## Ge3Se2O4 (P1)
hybrid DFT (HSE06) results
remark: doubtful: the cell and its end members may not have kept one structure
ΔH_mix relative to GeO2 (P3121) and GeSe2 (P3121): 78.91 meV atom⁻¹